Computed values

1. Cd<sub>3</sub>MnTe<sub>4</sub> (space group Pmm2, orthorhombic): DFT-HSE06 calculated smallest valence-to-conduction band separation at the same k-point 1.93 eV
2. Bi<sub>2</sub>SnO<sub>5</sub> (space group Pnma, orthorhombic): DFT-HSE06 calculated smallest valence-to-conduction band separation at the same k-point 2.85 eV, calculated band gap including spin-orbit coupling 2.09 eV
3. CdZnSb<sub>2</sub> (space group P2<sub>1</sub>2<sub>1</sub>2<sub>1</sub>, orthorhombic): DFT-HSE06 calculated smallest valence-to-conduction band separation at the same k-point 0.72 eV
4. ScSb<sub>3</sub>Te<sub>6</sub> (space group R-3m, rhombohedral): optB86b-vdW calculated smallest valence-to-conduction band separation at the same k-point 0.54 eV
5. BaGe<sub>7</sub>N<sub>10</sub> (space group Pc, monoclinic): DFT-HSE06 calculated smallest valence-to-conduction band separation at the same k-point 3.94 eV, mass density 5.21 g/cm³, ΔE vs. competing phases 30 meV/atom
6. Hg<sub>3</sub>P<sub>8</sub> (space group P-3m1, trigonal): DFT-HSE06 calculated smallest valence-to-conduction band separation at the same k-point 1.49 eV
7. Cd<sub>3</sub>BeTe<sub>4</sub> (space group I-42m, tetragonal): DFT-HSE06 calculated smallest valence-to-conduction band separation at the same k-point 2.00 eV
8. orthorhombic ZnGeN2 (space group Pna21): DFT-HSE06 calculated smallest valence-to-conduction band separation at the same k-point 3.30 eV [experiment: band gap 3.3 eV (orthorhombic)]
9. strontium thiocyanate (space group C2/c, monoclinic): DFT-HSE06 calculated smallest valence-to-conduction band separation at the same k-point 5.05 eV, calculated band gap including spin-orbit coupling 5.00 eV
10. strontium orthogermanate (space group P2<sub>1</sub>/c, monoclinic): DFT-HSE06 calculated smallest valence-to-conduction band separation at the same k-point 5.48 eV, calculated band gap including spin-orbit coupling 5.48 eV, mass density 4.94 g/cm³, ΔE vs. competing phases -43 meV/atom
11. magnesium tetraboride (space group Pnma, orthorhombic): DFT-HSE06 calculated smallest valence-to-conduction band separation at the same k-point 1.16 eV, mass density 2.54 g/cm³, ΔE vs. competing phases -13 meV/atom [experiment: density 2.495 g/cm³ (pycnometry)]
12. CdSb<sub>4</sub>O<sub>9</sub> (space group P2/c, monoclinic): DFT-HSE06 calculated smallest valence-to-conduction band separation at the same k-point 3.53 eV
13. Y5ScN6 (space group C2/m): DFT-HSE06 calculated smallest valence-to-conduction band separation at the same k-point 1.56 eV, mass density 5.66 g/cm³, ΔE vs. competing phases 35 meV/atom
14. Cd3Ti2O7 (space group Cmc21): DFT-HSE06 calculated smallest valence-to-conduction band separation at the same k-point 3.63 eV, calculated band gap including spin-orbit coupling 3.63 eV
15. HfSiO4 (space group I41/amd): DFT-HSE06 calculated smallest valence-to-conduction band separation at the same k-point 7.71 eV, calculated band gap including spin-orbit coupling 7.31 eV [experiment: HfSiO4 (amorphous): band gap 6.0 eV]
16. HfVO4 (space group C2/m): DFT-HSE06 calculated smallest valence-to-conduction band separation at the same k-point 3.18 eV, calculated band gap including spin-orbit coupling 3.15 eV
17. Sb<sub>2</sub>TeSe<sub>2</sub> (space group R-3m, rhombohedral): HSE06+D3 calculated smallest valence-to-conduction band separation at the same k-point 0.52 eV, mass density 6.53 g/cm³, ΔE vs. competing phases 46 meV/atom
18. Tm2Mn2O7 (space group Fd-3m): DFT-HSE06 (remark: 4f levels left out) calculated smallest valence-to-conduction band separation at the same k-point 2.81 eV
19. In<sub>2</sub>GeTe (space group I-42d, tetragonal): r2SCANh calculated smallest valence-to-conduction band separation at the same k-point 0.60 eV, mass density 5.50 g/cm³, ΔE vs. competing phases -15 meV/atom
20. BaBS<sub>3</sub> (space group P2<sub>1</sub>/c, monoclinic): r2SCAN+rVV10 calculated smallest valence-to-conduction band separation at the same k-point 2.90 eV
21. cubic perovskite lead zirconate: PBE0 calculated smallest valence-to-conduction band separation at the same k-point 4.15 eV, mass density 8.06 g/cm³, ΔE vs. competing phases 98 meV/atom [experiment: density 7.9826 g/cm³ (cubic perovskite, 520 K, X-ray density from lattice constant)]
22. Li3Sb2(BO3)3 (space group P21/c): r2SCANh calculated smallest valence-to-conduction band separation at the same k-point 4.65 eV, calculated band gap including spin-orbit coupling 4.49 eV, mass density 3.87 g/cm³, ΔE vs. competing phases 117 meV/atom
23. Bi<sub>3</sub>O<sub>2</sub>S<sub>3</sub> (space group I4/mmm, tetragonal): DFT-HSE06 calculated smallest valence-to-conduction band separation at the same k-point 0.93 eV
24. SrCaGe (space group Pnma): DFT-HSE06 calculated smallest valence-to-conduction band separation at the same k-point 0.88 eV